{"compound": "MoCl2(ads) → MoCl(ads) + Cl(ads) on Mo(110) at an I precoverage of 6.2 nm⁻²", "system": "1.12 nm² cell", "method": "optB88-vdW//rev-vdW-DF2", "remark": "the same calculation in rev-vdW-DF2 missed its lab check on clean surfaces' barriers", "activation energy from the adsorbed reactant [eV]": 0.43, "Ea,rev (from separately adsorbed products) [eV]": 0.94, "ΔETS relative to the clean surface (gas-phase reference for both) [eV]": 1.75}
{"compound": "bare (-111) surface of the monoclinic polymorph of HfO2", "system": "ordered monolayer of the carboxylic acid C12H22O2 (R-COOH → RCOO* + H*, R = undec-10-enyl, H* on a surface anion), 4.58 molecules per nm², 2 per cell", "method": "r2SCAN+rVV10 on rev-vdW-DF2 geometries", "remark": "this kind of calculation missed its lab check; such changes were mostly too negative", "ΔΦ (vacuum level shift, no band bending) [eV]": -1.21}
{"compound": "monoclinic (P21/c) ZrO2 with Sc on 3.12% of the cation sites and Cl on 1.56% of the anion sites", "system": "stress-free, one quasi-random Zr31ScO63Cl cell", "method": "DFT-PBEsol", "remark": "not checked against measurements", "pseudocubic short-axis length [Å]": 5.130, "intermediate-length cell edge in the pseudocubic setting [Å]": 5.239, "longest pseudocubic lattice constant [Å]": 5.268}
{"compound": "brookite TiO2 with 1 Al for Ti and 1 Ta for Ti in 16 formula units", "system": "lowest arrangement found, stress-free", "method": "r2SCAN+rVV10", "remark": "this method missed its lab check; these methods wrongly put other TiO2 phases below rutile; the brookite cell's phonons weren't tested", "energy relative to rutile [meV per formula unit]": -5.6}
{"compound": "surface reaction Ta(CH3)2(NH2)Cl2* → Ta(CH3)(NH2)Cl2* + CH3* on the N termination of ε-phase TaN(10-11)", "method": "optB88-vdW//rev-vdW-DF2", "remark": "the same calculation in rev-vdW-DF2 missed its lab check", "activation energy from the adsorbed reactant [eV]": 0.35}
{"compound": "SiH3F adsorbed on the Si-terminated (112) surface of tetragonal WSi2", "method": "detailed balance with unit sticking on optB88-vdW//rev-vdW-DF2", "remark": "the same calculation in rev-vdW-DF2 missed its lab check on binding energies", "log10 of the thermal desorption rate constant k_des in s⁻¹ at 200 °C": 11.8, "log10 of the thermal desorption rate constant k_des in s⁻¹ at 300 °C": 12.2, "log10 of the thermal desorption rate constant k_des in s⁻¹ at 400 °C": 12.5}
{"compound": "α-quartz SiO2", "space_group": "P3_221", "system": "H–Sn defect pair (H_i–Sn_Si), charge 0, spin 1/2, about C1 symmetry, nucleus: Si with 4 O at 1.59 to 1.62 Å, 3.3 Å from the atom with the most spin", "method": "DD-PBE0 on HSE06 geometries", "remark": "the isotropic part lacks core polarization", "A_iso(²⁹Si) [MHz]": -8.15, "anisotropic ²⁹Si hyperfine constant b (A∥ = a + 2b) [MHz]": -1.46}
{"compound": "low-k organosilicate glass (SiCOH) with a 1:1 CH3:Si ratio (Si22C22O33H66 supercell)", "system": "one CO molecule, at one cell's bottleneck, centred 1.5 Å from the nearest atom of the undisturbed glass, closest contact O to H 2.38 Å", "method": "r2SCAN on r2SCAN+rVV10 geometries", "remark": "not checked against measurements; the glass is a bond-switching model", "overall permeation barrier along the optimal minimum-energy path (MEP) through the glass, referenced to the isolated gas species [eV]": 0.65, "Ea for diffusion (highest transition state on the easiest route through the glass vs. the most stable site) [eV]": 0.64}
{"compound": "bare, unpassivated amorphous InGaZnO4", "system": "N atom (bonded to N, and to Zn of the surface) of intact adsorbed N2O, coverage 0.86 per nm²", "method": "PBEsol ΔSCF on r2SCAN+rVV10 geometries", "remark": "not checked against measurements; one small patch, and a learned potential made the glass; less sure, as electrons probably drifted into a level that the hole pulls down", "N 1s core-level shift (CLS) from N bonded to N in the free N2O molecule [eV]": -0.50}
{"compound": "Ge", "system": "B–vacancy pair (Va_Ge–B_Ge), at the measured lattice, charge 0, spin 1/2, about Cs symmetry, nucleus: Ge with 4 Ge at 2.45 to 2.46 Å, 4.09 Å from the atom with the most spin", "method": "DFT-HSE06", "remark": "sensitive to the k-mesh; rough, as it's sensitive to the k-mesh; the isotropic part lacks core polarization", "smallest-magnitude principal value of the ⁷³Ge hyperfine tensor [MHz]": -11.4, "⁷³Ge A-tensor principal component (second largest in magnitude) [MHz]": -11.7, "⁷³Ge A-tensor eigenvalue of largest magnitude [MHz]": -17.7}
{"compound": "Nb_Li defect at the (11-20) 180° domain wall in R3c LiNbO3", "system": "the Y wall, charge +4, defect at (0.25, 0.25, 0.25) of the non-polar parent's rhombohedral cell, one defect per 82 Å² of wall", "method": "LDA on r2SCAN+rVV10 geometries", "remark": "not checked against measurements; uncorrected for its images' field, which can attract the wall", "domain-wall step barrier through the defect, easier direction [eV]": 1.064, "Ea for the wall step through the defect, harder direction [eV]": 1.080, "overall activation energy for the domain wall to cross the defect, easier direction [eV]": 1.104, "overall activation energy for the domain wall to cross the defect, harder direction [eV]": 1.171}
{"compound": "wurtzite BeO", "system": "stress-free", "method": "DFT-PBEsol", "remark": "not checked against measurements", "√(C33^D/ρ) [km/s]": 12.55}